DFT results

With hybrid DFT (HSE06), we obtain for (CH4)(S8) (P2) a calculated Eg (direct) of 3.05 eV.
Calculations on NaMgZnAlTe4 (Pc) with hybrid DFT (HSE06) yield a calculated Eg (direct) of 2.68 eV and a calculated Eg (with SOC) of 2.41 eV.
Calculations on MgZnGeSeBrCl3 (Pm) with hybrid DFT (HSE06) yield a calculated Eg (direct) of 2.91 eV and a calculated Eg (with SOC) of 2.82 eV.
With hybrid DFT (HSE06), we obtain for Cd4Se3S (I-42m) a calculated Eg (direct) of 1.61 eV and a calculated Eg (with SOC) of 1.50 eV.
With hybrid DFT (HSE06), we obtain for La2NpO6 (Fddd) a calculated Eg (direct) of 2.50 eV.
Calculations on MnTiO4 (P-421m) with r²SCAN+U yield a calculated Eg (direct) of 1.36 eV.
Calculations on Zn7Al22O40 (P1) with hybrid DFT (HSE06) yield a calculated Eg (direct) of 5.84 eV.
With hybrid DFT (HSE06), we obtain for SrB6O10 (P21) a calculated Eg (direct) of 9.48 eV.
With hybrid DFT (HSE06), we obtain for YSiTe3 (R-3) a calculated Eg (direct) of 1.87 eV and a calculated Eg (with SOC) of 1.35 eV.
With r²SCAN+U, we obtain for BaCeO3 (Pnma) a calculated Eg (direct) of 2.51 eV. In the lab, it shows an optical gap of 3.1 eV (powder, onset of absorption edge, air-annealed, optical transmission).
Calculations on Li9In2N5 (P-1) with hybrid DFT (HSE06) yield a calculated Eg (direct) of 2.29 eV.
With hybrid DFT (HSE06), we obtain for ZnAl6As4Se4 (Pm) a calculated Eg (direct) of 2.50 eV.
Calculations on Sc2Se3 (R-3m) with r²SCAN+rVV10 yield a calculated Eg (direct) of 2.12 eV. In the lab, Sc2Se3 (Fddd) shows a band gap of 2.13 eV.
Calculations on KBaZrSbO6 (P4/nmm) with hybrid DFT (HSE06) yield a calculated Eg (direct) of 5.05 eV.
With hybrid DFT (HSE06), we obtain for Rb3In4I7 (R3) a calculated Eg (direct) of 3.12 eV, a calculated Eg (with SOC) of 3.00 eV, a ρ of 4.05 g/cm³ and a decomposition energy (negative if stable) of 15 meV/atom.
With hybrid DFT (HSE06), we obtain for LiTiO(AsO4) (P21/c) a calculated Eg (direct) of 4.83 eV.